Calculated properties

O_i near the a-SiO₂/a-InGaZnO₄ interface, 4.7 Å from interface 1 on the amorphous InGaZnO₄ side, bonds to 1 In, 1 O, 1 Zn in charge state +2 and to 1 Ga, 1 In, 1 Zn in charge state -2 / TASK (remark: one site in one model; not converged with the cell's size; the same calculation in HSE06 missed its lab check) / effective electron correlation energy, U_eff, of the defect in charge state -1: -0.86 eV
Si on C's site near the interface of SiO2 on the polar faces of 4H-SiC (model 3), 3.0 Å into the 4H-SiC from interface 2, the C face, (000-1), of 4H-SiC against SiO2, at a site bonded to 4 Si / HSE06 hybrid DFT (remark: one site in one model; this method missed its lab check) / effective electron correlation energy, U_eff, of the defect in charge state +1: 0.62 eV / effective electron correlation energy, U_eff, of the defect in charge state 0: 2.88 eV
regular Ge-Ge bond near the Ge(001)/GeO₂ interface (nitrided GeO₂), 1.1 Å into the Ge from interface 2, at a site bonded to 3 Ge + 1 N / HSE06 hybrid DFT (remark: one site in one model; its rebonding leaves an atom further out short of a bond; this method missed its lab check) / effective electron correlation energy, U_eff, of the defect in charge state +1: -1.37 eV
N on O's site in amorphous InGaZnO4 of low density (4.75 g/cm³), mean over sites / DD-PBE0 (remark: a learned potential made the glass; not checked against measurements, and a related check on crystals missed; a single hole may be bound too weakly) / effective electron correlation energy (U): 0.60 eV
a Si vacancy near the interface of HfO2/SiO2 on Si(110), 2.7 Å into the Si from interface 4, the lower (110) face of Si against SiO2, at a site bonded to 4 Si / HISS (remark: one site in one model; a nearby site is lower; a lower state of another sort isn't counted; not converged with the cell's size; the same calculation in HSE06 missed its lab check) / effective electron correlation energy, U_eff, of the defect in charge state +1: 0.57 eV / effective electron correlation energy, U_eff, of the defect in charge state 0: 0.30 eV
O vacancy near the amorphous ZrO₂/amorphous Al₂O₃ interface, interface 1, depth 5.2 Å into a-Al₂O₃, 3 aluminum neighbors / HSE06 hybrid DFT (remark: one site in one model; a nearby site is lower; a lower state of another sort isn't counted; a lower structure may be missing; this method missed its lab check) / effective electron correlation energy, U_eff, of the defect in charge state +1: -0.43 eV
O_i near the a-HfO₂/a-In₂O₃ interface, a-HfO₂ side, 2.5 Å from interface 1, nearest neighbors 2 Hf and 1 O (q = +2), 3 Hf (q = -2) / r2SCAN meta-GGA (remark: one site in one model; the defect moves or rebonds away from this site; the same calculation in HSE06 missed its lab check) / effective electron correlation energy, U_eff, of the defect in charge state 0: 0.69 eV
interstitial H near the SiO₂/Si₀.₇₅Ge₀.₂₅(110) interface, with the Si₀.₇₅Ge₀.₂₅ strained to Si, depth 2.2 Å in Si₀.₇₅Ge₀.₂₅ (interface 1), 2-fold Si coordination for q = +1, 1-fold for q = -1 / TASK (remark: one site in one model; the same calculation in HSE06 missed its lab check) / effective electron correlation energy, U_eff, of the defect in charge state 0: 0.56 eV